Cu2Tl2O3 (C2/m, #12) by DFT (r2SCAN) -> mass per unit volume 7.92 g/cc, energy relative to the most stable decomposition products 47 meV atom⁻¹, cohesive energy 3.60 eV atom⁻¹, N(EF) 0.19 per eV per atom
Al3In2SbAs4 (C2, #5) by r2SCAN+rVV10 -> mass per unit volume 4.71 g/cc, energy relative to the most stable decomposition products 38 meV atom⁻¹, cohesive energy 3.60 eV atom⁻¹
Ta3Ti3P2 (Fmm2, #42) by DFT-PBE -> mass per unit volume 9.74 g/cc, energy relative to the most stable decomposition products 9 meV atom⁻¹, cohesive energy 6.66 eV atom⁻¹, N(EF) 0.92 per eV per atom
Na3ZnMnO5 (P21) by DFT (r2SCAN) -> mass per unit volume 3.23 g/cc, energy relative to the most stable decomposition products 52 meV atom⁻¹, cohesive energy 3.97 eV atom⁻¹
Au2CdSiTe4 (I222, #23) by r2SCAN+rVV10 -> mass per unit volume 7.29 g/cc, cohesive energy 3.12 eV atom⁻¹
Hg3O2Cl2 (I213) by r2SCAN+rVV10 -> mass per unit volume 7.35 g/cc, energy relative to the most stable decomposition products 111 meV atom⁻¹, cohesive energy 2.04 eV atom⁻¹; vs expt.: Hg3O2Cl2 (monoclinic, P21/c): density 8.53 g/cm³ (black form)
Ti2ScNaO6 (P2_1/m, #11) by DFT (r2SCAN) -> mass per unit volume 4.16 g/cc, energy relative to the most stable decomposition products 24 meV atom⁻¹, cohesive energy 6.41 eV atom⁻¹
ZnLiP (P6_3mc, #186) by DFT (r2SCAN) -> mass per unit volume 3.82 g/cc, energy relative to the most stable decomposition products 42 meV atom⁻¹, cohesive energy 2.76 eV atom⁻¹